First-principles data

Formula; Space group; Case; Functional; Result
CaMgPuN3; P21/m; -; r²SCAN; "mean Bader charge on calcium atoms 1.44 e; mean Bader charge on magnesium atoms 1.70 e; mean Bader charge on plutonium atoms 2.04 e; mean Bader charge on nitrogen atoms -1.73 e"
monoclinic Fe2SbCl8; C2/m, No. 12; 121Sb Mössbauer spectrum; r²SCAN+rVV10; "Sb Mössbauer shift δ (w.r.t. InSb) -9.81 mm/s; nuclear quadrupole coupling constant of antimony 2.69 mm/s; antimony electric field gradient (Vzz) -6.15 ×10²¹ V/m²; EFG asymmetry (Sb) 0.13"
cubic RbBaHgBi; F-43m, No. 216; -; HSE06; "computed lowest direct bandgap 1.43 eV; bandgap calculated with spin–orbit coupling (SOC) 0.71 eV; computed lowest direct bandgap including spin-orbit interaction 0.79 eV"
tetragonal MnPt5Ag2; I4/mmm, No. 139; -; r²SCAN; E_form -0.25 eV atom⁻¹